Calculated properties

Crystal & System & Theory & Remark & Vertical level above valence band of amorphous Si3N4 (charge 0 to +1) [eV] & Relaxation energy after the vertical transition (charge 0 to +1) [eV] & Mass-weighted displacement ΔQ between the charge states (+1/0) [amu^½ Å] \\
\hline
Si dangling bond (backed by three N) near the interface of SiO2 on Si3N4 & depth in a-Si3N4 = 6.8 Å, relative to interface 1 & HSE & one site in one model; a metastable level; the glass itself may hold the carrier; a nearby site is lower; a lower state of another sort isn't counted; this method missed its lab check; includes rebonding & 0.87 & 2.79 & 5.9 \\